{"formula": "Ti4AlSi7", "sg": "I-4m2", "xc": "r2SCAN", "formation energy per atom [eV atom⁻¹]": -0.56}